{"compound": "rocksalt niobium carbide", "space_group": "Fm-3m, #225", "method": "MS-PBEl", "N(E) within ~0.2 eV of EF [states/eV per atom]": 0.351, "⟨vF⟩ [10⁵ m/s]": 8.423}
{"compound": "RuPd2NiSi4", "space_group": "Pm, #6", "system": "-1% uniaxial strain along [010]", "method": "DFT-PBEsol", "N(E) within ~0.2 eV of EF [states/eV per atom]": 0.225, "ΔE vs. the undeformed cell [meV/atom]": 0.506, "uniaxial tensile stress (negative in compression) [GPa]": -1.357}
{"compound": "Sc3Mn2IrSnGe2", "space_group": "Amm2, #38", "method": "DFT-r2SCAN", "N(E) within ~0.2 eV of EF [states/eV per atom]": 0.408, "spin polarization near EF [%]": -6.27, "maximum site-projected spin moment [Bohr magnetons]": 3.483}
{"compound": "Mn3CoNi4", "space_group": "P4/mmm", "method": "r2SCAN+SOC", "N(E) within ~0.2 eV of EF [states/eV per atom]": 0.613, "maximum site-projected spin moment [Bohr magnetons]": 3.431, "max. abs. orbital moment on a single atom [Bohr magnetons]": 0.073}
{"compound": "Hf2ScN", "space_group": "P63/mmc, #194", "method": "DFT-r2SCAN", "N(E) within ~0.2 eV of EF [states/eV per atom]": 0.816}
{"compound": "ordered Ba0.5Sr0.5HgSb", "space_group": "P-3m1, #164", "method": "DFT-r2SCAN", "N(E) within ~0.2 eV of EF [states/eV per atom]": 0.337}
{"compound": "In2Te", "space_group": "Fmm2, #42", "system": "+5.4% shear strain between [100] and [010]", "method": "DFT-r2SCAN", "N(E) within ~0.2 eV of EF [states/eV per atom]": 0.289, "⟨vF⟩ [10⁵ m/s]": 7.133, "ΔE vs. the undeformed cell [meV/atom]": 6.413, "shear component of the stress tensor [GPa]": 1.142}
{"compound": "RbAg3I6", "space_group": "Cmmm, #65", "system": "at 6 GPa", "method": "DFT (LDA)", "N(E) within ~0.2 eV of EF [states/eV per atom]": 0.574}
{"compound": "Mo3Re5", "space_group": "P4/mmm", "method": "DFT (LDA)", "N(E) within ~0.2 eV of EF [states/eV per atom]": 0.877}
{"compound": "FeCo4Ni2", "space_group": "R3m, #160", "system": "-1.5% biaxial strain in the (0001) plane", "method": "DFT-r2SCAN", "N(E) within ~0.2 eV of EF [states/eV per atom]": 0.810, "spin polarization near EF [%]": -68.84, "maximum site-projected spin moment [Bohr magnetons]": 2.653}
{"compound": "Mg2YWO6", "space_group": "R3, #146", "method": "DFT-r2SCAN", "N(E) within ~0.2 eV of EF [states/eV per atom]": 0.679}
{"compound": "Zr3GaN", "space_group": "Cmcm", "method": "DFT-r2SCAN", "N(E) within ~0.2 eV of EF [states/eV per atom]": 0.528}
{"compound": "ScPt5In2", "space_group": "I4/mmm, #139", "method": "TM", "N(E) within ~0.2 eV of EF [states/eV per atom]": 0.288}
{"compound": "Sr2IrNi", "space_group": "R3m", "method": "DFT-HSE06", "N(E) within ~0.2 eV of EF [states/eV per atom]": 0.550, "⟨vF⟩ [10⁵ m/s]": 5.453}
{"compound": "full-Heusler MnFe2Si", "system": "-1% biaxial strain in the (001) plane", "method": "DFT-r2SCAN", "N(E) within ~0.2 eV of EF [states/eV per atom]": 0.923, "⟨vF⟩ [10⁵ m/s]": 3.012, "spin polarization near EF [%]": -31.25, "maximum site-projected spin moment [Bohr magnetons]": 2.546}
{"compound": "NbSn2S6", "space_group": "R-3, #148", "method": "DFT-HSE06", "N(E) within ~0.2 eV of EF [states/eV per atom]": 0.211}
{"compound": "Mg2ZrCu", "space_group": "P4/mmm, #123", "method": "DFT-PBEsol", "N(E) within ~0.2 eV of EF [states/eV per atom]": 0.696, "⟨vF⟩ [10⁵ m/s]": 4.876, "energy per atom referenced to the I4/mmm structure [meV/atom]": 83.75}
{"compound": "Pd2B", "space_group": "Pnnm, #58", "system": "+2.25% biaxial strain in the (001) plane, other dimensions held", "method": "DFT-PBEsol", "N(E) within ~0.2 eV of EF [states/eV per atom]": 0.287, "ΔE vs. the undeformed cell [meV/atom]": 16.43, "avg. in-plane stress (+ = tension) [GPa]": 8.798}
{"compound": "ScIn2S4", "space_group": "R-3m, #166", "method": "optB88-vdW", "N(E) within ~0.2 eV of EF [states/eV per atom]": 0.466}
{"compound": "VPtSe2Te2", "space_group": "P3m1", "method": "rev-vdW-DF2", "N(E) within ~0.2 eV of EF [states/eV per atom]": 0.537, "spin polarization near EF [%]": 68.32, "maximum site-projected spin moment [Bohr magnetons]": 1.539}
{"compound": "Nb5Pb", "space_group": "Cmmm, #65", "method": "DFT-HSE06", "N(E) within ~0.2 eV of EF [states/eV per atom]": 0.631}
{"compound": "Mn2W7", "space_group": "P-3m1", "method": "PBEsol+SOC", "N(E) within ~0.2 eV of EF [states/eV per atom]": 1.018, "maximum site-projected spin moment [Bohr magnetons]": 1.660, "max. abs. orbital moment on a single atom [Bohr magnetons]": 0.113}
{"compound": "Mg3Pd4Ga2", "space_group": "P-3m1, #164", "method": "r2SCAN+SOC", "N(E) within ~0.2 eV of EF [states/eV per atom]": 0.342}
{"compound": "TiV2CrC4", "space_group": "R3m, #160", "method": "vdW-DF2", "N(E) within ~0.2 eV of EF [states/eV per atom]": 0.546}